Computed values

* PbFe2P4O14 [P-1], neutral Pb-on-Fe antisite (site 2 of 2), 42-atom cell: DFT-PBEsol (remark: not the ground state) net μ$_{spin}$ per cell 14 μ_B, maximum local spin moment 3.907 μ_B
* orthorhombic MgSiN2 [Pna21], Mn substituting for Mg, 1 in 8: DFT-r2SCAN net μ$_{spin}$ per cell 5 μ_B, maximum local spin moment 4.137 μ_B
* kyanite (Al$_2$SiO$_5$), Mo substitutional on Si (MoSi) (site 2 of 2), 1 in 4: DFT-PBEsol net μ$_{spin}$ per cell 2 μ_B, maximum local spin moment 1.048 μ_B
* Ba$_6$ZrS$_8$ (barium zirconium sulfide) [Fm$\bar{3}$m, no. 225], neutral S vacancy (VS) (6-fold site), 30-atom cell: MS1 net μ$_{spin}$ per cell 0.002 μ_B, maximum local spin moment 0.000 μ_B
* BaAgSF [P4/nmm], As substituting for S, 1 in 8: DD-r2SCANH (remark: doubtful) net μ$_{spin}$ per cell 1 μ_B
* kagome-staircase Ni$_3$V$_2$O$_8$, Mo substitutional on vanadium (Mo$_{\mathrm{V}}$), 1 in 4: DFT-PBEsol net μ$_{spin}$ per cell 11 μ_B, maximum local spin moment 1.455 μ_B
* HfI$_4$ (hafnium iodide) [P$\bar{1}$, no. 2], neutral H interstitial (H$_{\mathrm{i}}$), 30-atom cell: DFT (LDA) net μ$_{spin}$ per cell 1 μ_B, maximum local spin moment 0.207 μ_B
* ScInS$_2$ (scandium indium sulfide) [R$\bar{3}$m, no. 166], Cd substitutional on In (CdIn), 1 in 7: HLE16 net μ$_{spin}$ per cell 1 μ_B, maximum local spin moment 0.323 μ_B